Formula & Case & Functional & Remark & Result \\
\hline
amorphous-phase Ga₂O₃ & Ga atom (bonded to 5 O; 3.72 Å from the defect) at interstitial H (charge -1; as H on metal; nearest metals Ga at 1.5 Å, Ga at 2.9 Å, Ga at 2.9 Å, Ga at 3.0 Å and Ga at 3.0 Å) & LAK on r2SCAN geometries & such values missed their lab check; a learned potential made the glass; usually not the lowest form at this charge; includes a lasting rearrangement of the glass & NQCC C_Q for Ga-71 13.0 MHz \\
isolated neutral Cu–Ge diatomic system & lowest-lying state found, measured from the free-atom dissociation limit & scalar-relativistic r2SCAN & not checked against measurements & pair potential V(r) at r = 0.25 Å 9544.0 eV; pair potential V(r) at r = 0.3 Å 6258.3 eV; pair potential V(r) at r = 0.35 Å 4196.0 eV; pair potential V(r) at r = 0.4 Å 2834.2 eV; pair potential V(r) at r = 0.45 Å 1984.9 eV; pair potential V(r) at r = 0.5 Å 1439.7 eV \\
EtOH adsorbed on fluorinated monoclinic ZrO2(-111), with 18.0 F per nm² & not dissociated, surface concentration 0.75E14 cm-2 & RPBE-D3//r2SCAN+rVV10 & not checked against measurements; the surface is metastable, as it has a lower form; a bond of the surface opens & binding energy to the surface (negative if bound) -0.98 eV \\
unpassivated, adsorbate-free Ge(001) surface, 2×1 & reaction As (adatom) + Ge (top layer) → As (top layer) + Ge (adatom) (incorporation of an adatom), lateral cell area of 2.56 nm² & HSE06-D3(BJ)//r2SCAN+rVV10 & not checked against measurements & incorporation energy (negative if favorable) -0.27 eV \\
reaction SiFI* → SiF* + I* on tetragonal WSi2(112) & - & non-spin-polarized r2SCAN+rVV10//rev-vdW-DF2 in VASP & the same calculation in rev-vdW-DF2 missed its lab check; these minima needn't be the lowest & forward barrier height from the neighbouring reactant-side minimum to the transition state 0.038 eV; activation energy for the back reaction from the local minimum just after the saddle point 0.370 eV \\
PhSH adsorbed on α-cristobalite SiO2(101) with 2.4 OSiMe3 and 2.4 OH per nm² & not dissociated, surface concentration 0.61E14 cm-2 & r2SCAN+rVV10 & distant slab atoms move, so it may depend on the cell's size; one of several forms of this termination & shortest hydrogen bond donated by the adsorbate's S-H group, H···O distance 2.26 angstrom \\
low-density amorphous structure of InGaZnO₄ at 5.53 grams per cubic centimetre & O atom (bonded to 2 In, 1 Ga and 1 Zn; 3.91 Å from the defect) at an O vacancy (charge 0; the missing O was bonded to 1 In, 1 Ga and 2 Zn; nearest metals In at 1.9 Å, Zn at 2.0 Å, Zn at 2.2 Å, Ga at 2.3 Å and Zn at 3.6 Å) & r2SCAN meta-GGA & not checked against measurements; a learned potential made the glass; with the core hole its sign may differ & O 1s binding energy shift without final-state effects, relative to the O average in the defect-free film 0.11 eV; O 1s binding energy shift in the initial-state approximation, relative to the same atom without the defect 0.52 eV \\
bare RuAl(110) & W atom (in Cl4W; bonded to 4 Cl, and to 2 Ru and 2 Al of the surface) of reacted WCl6 (split into Cl4W (on Al and Ru) and 2 × Cl (on Al and Ru)), coverage 1.00 per nm² & r2SCAN+rVV10 & other products may be lower & minimum W–Cl bond length 2.27 angstrom; longest W–Cl bond length 2.67 angstrom; minimum W–Ru bond distance to the substrate 2.40 angstrom; max. W-Ru bond length (adsorbate-substrate) 2.51 angstrom; minimum W–Al bond distance to the substrate 3.03 angstrom; max. W-Al bond length (adsorbate-substrate) 3.12 angstrom \\